crystal  case  theory  remark  result
amorphous oxide of In and Zn in the atomic ratio 1:3  In atom (bonded to 5 O; 3.83 Å from the defect) at an O vacancy holding one H (charge +1; as H on metal; the missing O was bonded to 2 In and 2 Zn; nearest metals In at 2.1 Å, Zn at 2.2 Å, In at 2.5 Å, Zn at 2.7 Å and Zn at 2.7 Å)  r2SCAN meta-GGA  such values missed their lab check, which had only other elements; a learned potential made the glass  nuclear quadrupole interaction constant C_Q(¹¹⁵In) 215 MHz; electric field gradient asymmetry parameter 0.70
In-Ga-Zn oxide (amorphous, 2:1:1 metal atomic ratio)  In atom (bonded to 6 O at 2.13 to 2.33 Å), pristine, quenched model 5  r2SCAN meta-GGA  such values missed their lab check, which had only other elements; a learned potential made the glass  nuclear quadrupole interaction constant C_Q(¹¹⁵In) -135 MHz; electric field gradient asymmetry parameter 0.65
In-Ga-Zn oxide (amorphous, 10:1:1 metal atomic ratio)  In atom (neighbours O at 2.06, 2.12, 2.21, 2.24, 2.24 and 2.63 Å; nearest metal In at 3.23 Å; 2.68 Å from the defect) at interstitial H (charge +1; as a hydroxyl; nearest metals In at 2.7 Å, In at 2.7 Å, In at 2.8 Å, In at 2.8 Å and In at 2.9 Å)  LAK on r2SCAN geometries  such values missed their lab check, which had only other elements; a learned potential made the glass  nuclear quadrupole interaction constant C_Q(¹¹⁵In) -217 MHz; electric field gradient asymmetry parameter 0.68
non-crystalline In₂O₃  In atom (bonded to 6 O; 2.82 Å from the defect) at interstitial H (charge -1; as a hydroxyl; nearest metals In at 2.7 Å, In at 2.8 Å, In at 2.9 Å, In at 3.0 Å and In at 3.1 Å)  r2SCAN meta-GGA  such values missed their lab check, which had only other elements; a learned potential made the glass; it may ionize in a larger cell; metals trap two of the electrons, and in HSE06 such forms are almost never as stable as charge +1  nuclear quadrupole interaction constant C_Q(¹¹⁵In) -289 MHz; electric field gradient asymmetry parameter 0.55
non-crystalline InGaZnO₄  In atom (bonded to 4 O and 1 H; to 5 O without the defect; 1.89 Å from the defect) at an O vacancy holding two H (charge +2; as one H on metal and a hydroxyl; the missing O was bonded to 2 In, 1 Ga and 1 Zn; nearest metals In at 2.0 Å, Zn at 2.1 Å, Ga at 2.3 Å, In at 2.8 Å and Zn at 3.2 Å)  LAK on r2SCAN geometries  such values missed their lab check, which had only other elements; a learned potential made the glass  nuclear quadrupole interaction constant C_Q(¹¹⁵In) -119 MHz
In-Ga-Zn oxide (amorphous, 3:2:1 metal atomic ratio)  In atom (bonded to 5 O and 1 H; to 6 O without the defect; 2.12 Å from the defect) at an O vacancy holding one H (charge +1; as H on metal; the missing O was bonded to 3 In and 1 Ga; nearest metals In at 1.9 Å, In at 2.2 Å, In at 2.6 Å, Ga at 2.7 Å and In at 3.8 Å)  r2SCAN meta-GGA  such values missed their lab check, which had only other elements; a learned potential made the glass; the sign means little, as η is near 1  nuclear quadrupole interaction constant C_Q(¹¹⁵In) -156 MHz; electric field gradient asymmetry parameter 0.96
amorphous In-Ga-Zn oxide (In:Ga:Zn = 4:2:3)  In atom (bonded to 6 O; 3.34 Å from the defect) at interstitial H (charge +1; as a hydroxyl; nearest metals Zn at 2.5 Å, In at 2.6 Å, Ga at 2.6 Å, In at 3.3 Å and Ga at 3.4 Å)  r2SCAN meta-GGA  such values missed their lab check, which had only other elements; a learned potential made the glass; includes a lasting rearrangement of the glass  nuclear quadrupole interaction constant C_Q(¹¹⁵In) -207 MHz; electric field gradient asymmetry parameter 0.77
amorphous oxide of In and Ga in the atomic ratio 3:1  In atom (with a share of the trapped electrons; neighbours O at 2.19, 2.20, 2.25, 2.27 and 2.29 Å; nearest metal In at 3.04 Å; 1.97 Å from the defect) at an O vacancy (charge 0; the missing O was bonded to 3 In; nearest metals In at 1.7 Å, In at 2.0 Å, In at 2.1 Å, In at 3.7 Å and In at 3.7 Å)  r2SCAN meta-GGA  such values missed their lab check, which had only other elements; a learned potential made the glass; the structure isn't a minimum in HSE06; it may ionize in a larger cell  nuclear quadrupole interaction constant C_Q(¹¹⁵In) 111 MHz; electric field gradient asymmetry parameter 0.74